DFT results

Compound, Space group, Case, Functional, Result
hexagonal indium(II) selenide, P-6m2, -, r2SCAN+rVV10, layer height h from lowest to highest nucleus 5.33 angstrom; lattice strain on going from bulk to free-standing monolayer -0.3 %; layer-to-layer distance in the crystal 8.42 angstrom; shortest interatomic distance between layers 3.87 angstrom
monoclinic HfO2, P21/c, Zr on Hf's site next to interstitial H, DFT-HSE06, "binding energy Eb (energy released on pairing) for Fermi level at the host's own trapped hole's level 0.00 eV; binding energy Eb (energy released on pairing) for EF = Ev + Eg/2 0.00 eV; binding energy Eb (energy released on pairing) for n-type limit, EF = Ec -0.03 eV; binding energy Eb (energy released on pairing) for neutral defects 0.30 eV"